crystal; case; theory; remark; effective coordination of Ga atoms; average first-shell bond length of Ga [Å]; effective coordination of Zr atoms; average first-shell bond length of Zr [Å]; effective coordination of O atoms; average first-shell bond length of O [Å]
Ga-doped tetragonal (P42/nmc) ZrO2 with Ga on 12.5% of cation sites and compensating vacancies on 3.12% of O sites; on a (111) polar-phase template at -2% epitaxial strain, in its own energetically favored orientation, one Zr28Ga4O62 quasirandom configuration; r2SCAN+rVV10; the tetragonal cell is distorted, and is tetragonal only on average; 4.2; 1.885; 6.7; 2.142; 3.2; 2.105